Calculated properties

clean W(110), C atom (in C2H5; bonded to 2 H and C, and to 3 W of the surface) of reacted ZnEt2 (split into C2H5Zn (on W) and C2H5 (on W)), at a coverage of 0.88/nm² | PBEsol ΔSCF on r2SCAN+rVV10 geometries (remark: its lab check passed, but had no case like this; other products may be lower) | core-level C 1s binding energy (from the Fermi level, calibrated to one measured line): 284.94 eV
α-cristobalite SiO2(101) surface with 4.9 single silanol groups per nm², C atom (in C6H17HfN2Se; bonded to 3 H and N; one of 2 alike) of the adsorbed product of the step O-Hf(NEtMe)3* + H2Se → O-Hf(NEtMe)2(SeH)* + HNEtMe (earlier: Hf(NEtMe)4 binds at O-H and loses NEtMe as HNEtMe), at a coverage of 0.61/nm² | r2SCAN ΔSCF on r2SCAN+rVV10 geometries (remark: its lab check passed, but had no case like this; the product may have lower forms) | core-level C 1s binding energy (from the vacuum level of the adsorbate-free surface, calibrated to one measured line): 290.60 eV
hydroxyl-covered (0001) face of alpha-Al2O3 bearing 15.3 bridged OH groups per square nanometre, C atom (in C5HF6O2, which has no bond to the surface; bonded to O and 2 C; one of 2 alike) of reacted hexafluoroacetylacetone (enol) (split into C5HF6O2 (with no bond to the surface) and H (on O)), at a coverage of 0.73/nm² | r2SCAN ΔSCF on r2SCAN+rVV10 geometries (remark: its lab check passed, but had no case like this; other products may be lower; less sure, as electrons probably drifted into a level that the hole pulls down) | core-level C 1s binding energy (from the vacuum level of the adsorbate-free surface, calibrated to one measured line): 291.64 eV
bare Ru(0001), C atom (in C5H4; bonded to H and 2 C, and to Ru of the surface; C-C 1.41 to 1.47 Å, C-surface Ru 2.46 Å; one of 2 alike) of the adsorbed product of the step C5H5* → C5H4* + H* (earlier: Cp is adsorbed alone), coverage 0.99 per nm² | r2SCAN ΔSCF on r2SCAN+rVV10 geometries (remark: its lab check passed, but had no case like this; the product may have lower forms) | core-level C 1s binding energy (from the Fermi level, calibrated to one measured line): 284.06 eV
amorphous Al2O3/amorphous InGaZn4O7 heterostructure, added C atom (bonded to 1 H at 1.09 Å and 4 Zn at 1.92 to 2.05 Å; 2.0 Å into the amorphous InGaZn4O7 from the interface) at C on O's site with added H (charge -1; 1.6 Å into the amorphous InGaZn4O7 from the interface) in a stack | r2SCAN ΔSCF on HSE06 geometries (remark: atoms' shifts narrowly missed their lab check; one small model of the interface; a lower structure may be missing) | core-level C 1s binding energy (from the valence band maximum of amorphous InGaZn4O7, calibrated to one measured line): 280.16 eV
gaseous tetraethoxygermane (Ge(OEt)4), C atom (bonded to 2 H, O and C; one of 4 alike), isolated molecule | PBEsol ΔSCF on r2SCAN+rVV10 geometries | core-level C 1s binding energy (from the vacuum level, calibrated to one measured line): 291.90 eV | core-level C 1s binding-energy shift (relative to C bonded to 4 H in gaseous CH4): 1.07 eV
Si(100)-(2×1) slab with one OH at the same end of every dimer in a row and one H at the opposite end, C atom (in CO2; bonded to 2 O, and to Si of the surface) of reacted CO2 (inserted into a surface Si-Si bond), at a coverage of 0.85/nm² | HSE06 ΔSCF on r2SCAN+rVV10 geometries (remark: other products may be lower; less sure, as electrons probably drifted into a level that the hole pulls down) | core-level C 1s binding energy (from the vacuum level of the adsorbate-free surface, calibrated to one measured line): 292.23 eV
clean, distorted cubic TaN(100) surface, C atom (in C3H9Si; bonded to 3 H and Si; C-Si 1.92 Å) of reacted SiMe3(NHSiMe3) (split into C3H10NSi (on Ta) and C3H9Si (on Ta)), at a coverage of 0.65/nm² | r2SCAN ΔSCF on r2SCAN+rVV10 geometries (remark: its lab check passed, but had no case like this; the thin slab distorts; the surface is metastable, as it has a lower form; the slab is probably too thin, so it may be 0.4 eV off; other products may be lower) | core-level C 1s binding energy (from the Fermi level, calibrated to one measured line): 284.55 eV
clean Mo(110), C atom (bonded to 3 H and O) of intact adsorbed SiMe3(OMe), at a coverage of 0.89/nm² | r2SCAN ΔSCF on r2SCAN+rVV10 geometries (remark: its lab check passed, but had no case like this) | core-level C 1s binding energy (from the Fermi level, calibrated to one measured line): 286.57 eV
bare (-111) surface of monoclinic ZrO2, C atom (bonded to 2 H, N and C, and to Zr of the surface) of intact adsorbed Hf(NEtMe)4, at a coverage of 0.75/nm² | PBEsol ΔSCF on r2SCAN+rVV10 geometries (remark: its lab check passed, but had no case like this) | core-level C 1s binding energy (from the vacuum level of the adsorbate-free surface, calibrated to one measured line): 290.68 eV
pristine C54 TiSi2(001), C atom (bonded to 2 H, C and Ga; one of 2 alike) of intact adsorbed GaEt3, at a coverage of 0.64/nm² | PBEsol ΔSCF on r2SCAN+rVV10 geometries (remark: its lab check passed, but had no case like this; the thin slab distorts; the surface is metastable, as it has a lower form; at best metastable, as a reacted form is lower) | core-level C 1s binding energy (from the Fermi level, calibrated to one measured line): 283.91 eV
gaseous (bis(trimethylsilyl)amido)diethylindium (InEt2(hmds)), C atom (bonded to 2 H, C and In; one of 2 alike), isolated molecule | RPBE ΔSCF on r2SCAN+rVV10 geometries (remark: its lab check passed, but lacked some of these elements) | core-level C 1s binding energy (from the vacuum level, calibrated to one measured line): 289.40 eV | core-level C 1s binding-energy shift (relative to C bonded to 4 H in gaseous CH4): -1.44 eV